1. short-circuited Ir/BaTiO3/Ir heterostructure (tetragonal P4mm film, all layers (001)-oriented), 17 cation planes thick, ending in TiO2, fcc Ir strained to fit the film, abrupt single-domain model, planes counted from the interface that the polarization points away from: r2SCAN+rVV10 (remark: not checked against measurements) density of states at the Fermi level in cation plane 13 0.17 per eV per cation, density of states at the Fermi level in cation plane 14 0.0028 per eV per cation, density of states at the Fermi level in cation plane 15 0.28 per eV per cation, density of states at the Fermi level in cation plane 16 0.0080 per eV per cation, density of states at the Fermi level in cation plane 17 0.14 per eV per cation
2. short-circuited thin-film capacitor of (001)-oriented P4mm BaTiO3 contacted by the RuO2 planes of two SrRuO3(001) electrodes, 13 cation planes thick, ending in BaO, cubic perovskite SrRuO3 strained to fit the film, abrupt single-domain model, planes counted from the interface that the polarization points away from: r2SCAN+rVV10 (remark: not checked against measurements) density of states at the Fermi level in cation plane 13 0.024 per eV per cation
3. metal–ferroelectric–metal stack (P4mm BaTiO3 (001) film, RhAl (001) electrodes with Rh termination, short-circuited), 16 cation planes thick, ending in TiO2 below and BaO above, CsCl-type RhAl strained to fit the film, abrupt single-domain model, polarized toward the top interface, planes counted from the interface that the polarization points away from: r2SCAN+rVV10 (remark: not checked against measurements; the electrode is strained by up to 5.7%) density of states at the Fermi level in cation plane 13 0.0010 per eV per cation, density of states at the Fermi level in cation plane 14 0.00049 per eV per cation, density of states at the Fermi level in cation plane 15 0.017 per eV per cation, density of states at the Fermi level in cation plane 16 0.054 per eV per cation
4. short-circuited Al/PbZr0.5Ti0.5O3/Al heterostructure (tetragonal P4mm film, all layers (001)-oriented), 17 cation planes thick, ending in (Zr,Ti)O2, ordered alloy, fcc Al strained to fit the film, abrupt single-domain model, planes counted from the interface that the polarization points away from: r2SCAN+rVV10 (remark: not checked against measurements) density of states at the Fermi level in cation plane 13 0.00024 per eV per cation, density of states at the Fermi level in cation plane 14 0.00018 per eV per cation, density of states at the Fermi level in cation plane 15 0.0051 per eV per cation, density of states at the Fermi level in cation plane 16 0.0097 per eV per cation, density of states at the Fermi level in cation plane 17 0.38 per eV per cation
5. short-circuited Rh/KNbO3/Rh heterostructure (tetragonal P4mm film, all layers (001)-oriented), 17 cation planes thick, ending in KO, fcc Rh strained to fit the film, abrupt single-domain model, planes counted from the interface that the polarization points away from: r2SCAN+rVV10 (remark: not checked against measurements) density of states at the Fermi level in cation plane 13 1.6e-05 per eV per cation, density of states at the Fermi level in cation plane 14 0.0037 per eV per cation, density of states at the Fermi level in cation plane 15 0.00037 per eV per cation, density of states at the Fermi level in cation plane 16 0.050 per eV per cation, density of states at the Fermi level in cation plane 17 0.049 per eV per cation
6. metal–ferroelectric–metal stack (P4mm KNbO3 (001) film, CoAl (001) electrodes with Co termination, short-circuited), 17 cation planes thick, ending in KO, CsCl-type CoAl strained to fit the film, abrupt single-domain model, planes counted from the interface that the polarization points away from: r2SCAN+rVV10 (remark: not checked against measurements) density of states at the Fermi level in cation plane 13 2.8e-05 per eV per cation, density of states at the Fermi level in cation plane 14 0.0036 per eV per cation, density of states at the Fermi level in cation plane 15 0.00095 per eV per cation, density of states at the Fermi level in cation plane 16 0.067 per eV per cation, density of states at the Fermi level in cation plane 17 0.044 per eV per cation
7. a shorted capacitor of tetragonal (P4mm) PbTiO3 (001) between V(001) electrodes, 17 cation planes thick, ending in PbO, bcc V strained to fit the film, abrupt single-domain model, planes counted from the interface that the polarization points away from: r2SCAN+rVV10 (remark: not checked against measurements; the electrode is strained by up to 7.9%) density of states at the Fermi level in cation plane 13 0.00049 per eV per cation, density of states at the Fermi level in cation plane 14 0.012 per eV per cation, density of states at the Fermi level in cation plane 15 0.013 per eV per cation, density of states at the Fermi level in cation plane 16 0.62 per eV per cation, density of states at the Fermi level in cation plane 17 0.15 per eV per cation
8. metal–ferroelectric–metal stack (P4mm BaTiO3 (001) film, NiAl (001) electrodes with Ni termination, short-circuited), 17 cation planes thick, ending in BaO, CsCl-type NiAl strained to fit the film, abrupt single-domain model, planes counted from the interface that the polarization points away from: r2SCAN+rVV10 (remark: not checked against measurements) density of states at the Fermi level in cation plane 13 3.8e-06 per eV per cation, density of states at the Fermi level in cation plane 14 0.0011 per eV per cation, density of states at the Fermi level in cation plane 15 0.00030 per eV per cation, density of states at the Fermi level in cation plane 16 0.016 per eV per cation, density of states at the Fermi level in cation plane 17 0.036 per eV per cation